Simulation summary

Calculations on PtBa4 (space group Pm-3m, No. 221) with AM05 yield a density of states N(E) averaged over approximately E_F ± 0.2 eV of 0.784 states/eV per atom.
Calculations on 2H-tungsten telluride with LDA yield an onset energy of strong light absorption (abs. coeff. 10/μm) of 1.391 eV, an optical reflectance for 589 nm light of 47.00 %, a refractive index n (λ = 589 nm) of 4.747, an optical extinction coefficient at a wavelength of 589 nm of 1.671, a refractive index n (λ = 193 nm) of 1.584 and an optical extinction coefficient at a wavelength of 193 nm of 1.973.
Calculations on V7Ir (space group Im-3m) with PBEsol yield a K_0 of 230 GPa.
Calculations on ZrTiIr4Cu2 (space group P4/mmm) with r2SCAN yield an average volume per atom of 14 Å^3/atom.
With SevenNet-l3i5 (machine-learned potential), we obtain for Ni9GaGe2 (space group P4/mmm) an average volume per atom of 11 Å^3/atom.
Calculations on Ti2Cu3Ga (space group Cmmm) with BEEF-vdW yield a density of states N(E) averaged over approximately E_F ± 0.2 eV of 0.920 states/eV per atom, a spin polarization P close to the Fermi level of 9.75 % and a highest spin moment of any atom of 0.743 μ_B.
Calculations on Ga5InTe3Se3 (space group Cm, No. 8) (biaxially strained by +1% in the (001) plane) with r2SCAN+D3(BJ) yield a direction-averaged hole mass m_h (harmonic mean) of 0.445 m0, a strain energy E_s of 0.982 meV/atom and a mean in-plane normal stress in the tension-positive convention of 0.636 GPa.
Calculations on BiU2N2 (space group I4/mmm, No. 139) ((001)-plane biaxial strain: +2.4%, cell clamped out of plane) with MACE-MPA-0 (machine-learned potential) yield a strain energy E_s of 14.73 meV/atom and a mean in-plane normal stress in the tension-positive convention of 4.898 GPa.
Calculations on TiMo2Si3Ge3 (space group C2) (+2.4% uniaxial strain along [010]) with r2SCAN yield an average volume per atom of 15 Å^3/atom.
Calculations on Ca2CdPBi (space group Cmc21, No. 36) with r2SCAN yield an average volume per atom of 27 Å^3/atom.
With HSE06, we obtain for LiNa2PSe4 (space group I-4, No. 82) a computed minimum direct band gap of 2.473 eV, a direction-averaged hole mass m_h (harmonic mean) of 0.922 m0 and a median optical transition energy of 6.814 eV.
Calculations on Nb2SrBa3O9 (space group P-3m1, No. 164) (under uniaxial strain of +2.4% in the [11-20] direction) with r2SCAN yield a mean transverse strain ε_trans of -0.819 %.